First-principles data

1. Ir$_2$BaP$_2$ (I4/mmm), using the BaIr$_2$As$_2$ cell parameters: SCAN+rVV10 electronic density of states near the Fermi level (within about 0.2 eV) 0.488 states/eV per atom
2. RuSi (ruthenium monosilicide) (Pnma), using the PtSi cell parameters: hybrid DFT (HSE06) electronic density of states near the Fermi level (within about 0.2 eV) 0.535 states/eV per atom
3. Ta3Ru4Cu (Pmmm), +1.5% uniaxial strain along [001]: DFT (r2SCAN) electronic density of states near the Fermi level (within about 0.2 eV) 0.294 states/eV per atom, strain-induced change in total energy 2.615 meV/atom, uniaxial stress σ (positive in tension) 3.830 GPa
4. Cu$_4$AgHf (F-43m): r²SCAN-L electronic density of states near the Fermi level (within about 0.2 eV) 0.522 states/eV per atom
5. SnHfS$_2$Se$_2$ (Cm): DFT-LDA electronic density of states near the Fermi level (within about 0.2 eV) 0.218 states/eV per atom
6. Ru$_5$Ti$_3$ (P-6m2): DFT (r2SCAN) electronic density of states near the Fermi level (within about 0.2 eV) 1.228 states/eV per atom
7. SbO$_2$At (Cmcm), ε$_{biax}$ = -1% in the (001) plane: rVV10 (remark: doubtful) electronic density of states near the Fermi level (within about 0.2 eV) 0.482 states/eV per atom
8. GaZnAu$_2$Sr (I-4m2): hybrid DFT (HSE06) electronic density of states near the Fermi level (within about 0.2 eV) 0.408 states/eV per atom
9. Ga$_2$Mo$_2$LaC (P4/mmm): DFT (r2SCAN) electronic density of states near the Fermi level (within about 0.2 eV) 0.429 states/eV per atom
10. CoBa$_3$O$_6$ (C2/m): optPBE-vdW electronic density of states near the Fermi level (within about 0.2 eV) 0.785 states/eV per atom, spin polarization near the Fermi level -99.06 %, largest local magnetic moment (spin contribution) 1.481 μ_B
11. AlAg$_2$Lu$_3$ (P-3m1), using the Y$_3$Ag$_2$Al cell parameters: DFT (PBEsol) electronic density of states near the Fermi level (within about 0.2 eV) 0.684 states/eV per atom, direction-averaged ω$_p$ 3.718 eV, intraband plasma energy for polarisation parallel to the basal plane 3.887 eV, c-axis Drude plasma frequency 3.353 eV, direction-averaged ρλ 15.11 10⁻¹⁶ Ω m², ab-plane ρ × λ 13.81 10⁻¹⁶ Ω m²
12. NiTaSi (P-62m), using the ZrNiSi cell parameters: DFT (PBEsol) electronic density of states near the Fermi level (within about 0.2 eV) 0.843 states/eV per atom
13. GaGeSb (P-3m1): r²SCAN+SOC electronic density of states near the Fermi level (within about 0.2 eV) 0.047 states/eV per atom
14. LaTi2Zn4 (I4/mmm): SCAN electronic density of states near the Fermi level (within about 0.2 eV) 0.613 states/eV per atom
15. Ir$_5$Ti (Cmmm): DFT (r2SCAN) electronic density of states near the Fermi level (within about 0.2 eV) 0.773 states/eV per atom
16. In4AlN4Sb (R3m): DFT (r2SCAN) (remark: doubtful) electronic density of states near the Fermi level (within about 0.2 eV) 0.163 states/eV per atom
17. ZrWNb2N4 (P3m1): DFT (r2SCAN) electronic density of states near the Fermi level (within about 0.2 eV) 0.385 states/eV per atom
18. Cu$_4$HfSc (P4/mmm), using the ScHfAu$_4$ cell parameters: AM05 electronic density of states near the Fermi level (within about 0.2 eV) 0.460 states/eV per atom
19. TaAl$_2$C$_3$ (P-3m1), ε$_{biax}$ = -2% in the (10-10) plane: DFT (PBEsol) electronic density of states near the Fermi level (within about 0.2 eV) 0.300 states/eV per atom, strain-induced change in total energy 11.98 meV/atom, mean in-plane normal stress in the tension-positive convention -9.765 GPa
20. RuZrSi$_2$ (R-3m): DFT (r2SCAN) electronic density of states near the Fermi level (within about 0.2 eV) 0.390 states/eV per atom, mean carrier speed at the Fermi energy 4.675 10⁵ m/s, direction-averaged ω$_p$ 4.292 eV, intraband plasma energy for polarisation parallel to the basal plane 4.502 eV, c-axis Drude plasma frequency 3.837 eV, direction-averaged ρλ 15.36 10⁻¹⁶ Ω m²
21. SnW (P6/mmm): N12-SX electronic density of states near the Fermi level (within about 0.2 eV) 0.395 states/eV per atom
22. GaAg$_3$ (Pm-3m): DFT-LDA electronic density of states near the Fermi level (within about 0.2 eV) 0.312 states/eV per atom, mean carrier speed at the Fermi energy 11.18 10⁵ m/s
23. LaRhGa6 (P4/mmm): DFT (PBEsol) electronic density of states near the Fermi level (within about 0.2 eV) 0.335 states/eV per atom, Hill shear modulus 41.10 GPa, Young's modulus (Voigt–Reuss–Hill average) 107.7 GPa, elastic constant C$_{11}$ 154.5 GPa, elastic constant C$_{12}$ 52.89 GPa, elastic constant C$_{13}$ 72.27 GPa
24. Pt$_2$RhMo$_3$ (P4/mmm): HISS+SOC electronic density of states near the Fermi level (within about 0.2 eV) 0.433 states/eV per atom
25. CrV$_7$ (I4/mmm): r²SCAN-L electronic density of states near the Fermi level (within about 0.2 eV) 1.642 states/eV per atom
26. Ga$_2$Pt$_2$LaSr (P-3m1): r²SCAN+SOC electronic density of states near the Fermi level (within about 0.2 eV) 0.573 states/eV per atom
27. ZnPtYLa (Amm2): DFT (PBEsol) electronic density of states near the Fermi level (within about 0.2 eV) 0.923 states/eV per atom, mean carrier speed at the Fermi energy 2.908 10⁵ m/s, Hill shear modulus 21.02 GPa, Young's modulus (Voigt–Reuss–Hill average) 57.67 GPa, direction-averaged ω$_p$ 3.442 eV, direction-averaged ρλ 15.72 10⁻¹⁶ Ω m²
28. PbGe (P6$_3$mc): TM (remark: doubtful: the cell isn't fully relaxed) electronic density of states near the Fermi level (within about 0.2 eV) 0.130 states/eV per atom
29. MgSc3C (Pm-3m): hybrid DFT (HSE06) electronic density of states near the Fermi level (within about 0.2 eV) 0.560 states/eV per atom
30. Ni$_2$Gd$_2$Si$_5$Ge (Amm2): DFT (PBEsol) electronic density of states near the Fermi level (within about 0.2 eV) 0.327 states/eV per atom, spin polarization near the Fermi level -12.67 %, Hill shear modulus 64.62 GPa, Young's modulus (Voigt–Reuss–Hill average) 164.3 GPa, largest local magnetic moment (spin contribution) 6.910 μ_B, Poisson's ratio (Hill) 0.271
31. W$_5$Ta (Cmmm): LDA (VWN) electronic density of states near the Fermi level (within about 0.2 eV) 0.392 states/eV per atom
32. RhPt$_3$ (Pm-3m), P = 4 GPa: DFT (r2SCAN) electronic density of states near the Fermi level (within about 0.2 eV) 1.708 states/eV per atom, mean carrier speed at the Fermi energy 3.255 10⁵ m/s